First-principles data

| crystal | space group | functional | result |
|---|---|---|---|
| Ti$_{3}$AtCl$_{7}$ | Cm | HSE06 | calculated band gap 1.21 eV |
| ordered Fe$_{2}$CoSn$_{0.5}$Si$_{0.5}$ | P$\bar{4}$m2 | r2SCAN | colour CIELAB (L*) 80; colour CIELAB (a*) 1; colour CIELAB (b*) 3; colour CIELAB (C*) 3 |